Calculated properties

## initially adsorbate-free Mo(100) slab with F added at an areal density of 7.6 nm⁻², recoil ejection of MoF from the surface, whole-group outward normal kick of MoF (shared ligands counted), surface bonds 9 Mo-Mo + 1 Mo-F + 1 F-Mo, Mo depth 1.52 Å below the highest atom, 0.79 nm² cell at 0 K
PBEsol on r2SCAN geometries results
remark: the same calculation in r2SCAN missed its lab check on differences between elements' cohesive energies
frozen-geometry removal energy E_rem of neutral MoF: 9.18 eV

## the aqueous cleavage of the Si-H bond of SiH(CH3)2-H (a cluster model of hydrogen-rich SiC or SiCO) by OH⁻, 3 further explicit waters, etchant at 1 mol/L, associative path
ωB97M-V/SMD//B3LYP-D4 results
remark: this method missed its lab check; the change with temperature is unreliable
Gibbs free energy barrier at 80 °C (largest rise from the reactants or any preceding minimum): 85.3 kJ/mol
log10 of the pseudo-first-order Eyring rate constant per bond in s⁻¹ at 80 °C and 1 mol/L etchant: 0.2

## amorphous oxide of In and Ga in the atomic ratio 2:1, O atom (bonded to 2 In and 2 Ga; 2.86 Å from the defect) at an O vacancy (charge 0; the missing O was bonded to 2 In and 1 Ga; nearest metals Ga at 1.6 Å, In at 2.0 Å, In at 2.6 Å, In at 3.1 Å and In at 3.4 Å)
LAK on r2SCAN geometries results
remark: such values missed their lab check; a learned potential made the glass
nuclear quadrupole coupling constant C_Q of ¹⁷O: -3.29 MHz

## 4H-SiC (P63mc) with a substitutional O concentration of 1.3×10²¹/cm³ (2.78% of Si lattice sites), supercell with periodic neutral dopants, hexagonal site, 4 nearest-neighbour C, lattice vectors of the undoped host (r2SCAN), site symmetry m, scalar-relativistic (no SOC)
TASK on r2SCAN geometries results
remark: not checked against measurements; another form is close in energy, and other methods may prefer it
computed average majority-spin in-gap impurity band energy relative to the VBM: 0.50 eV
computed offset from the valence band maximum to the bottom of the majority-spin in-gap dopant band: 0.30 eV
computed height of the majority-spin in-gap dopant band top above the VB edge: 0.77 eV
fractional occupation of the majority-spin impurity band in the band gap: 100 %
O-projected weight of the in-gap impurity band (majority spin): 20 %
in-gap IB weight on the NN atoms of O (majority spin, ↑): 45 %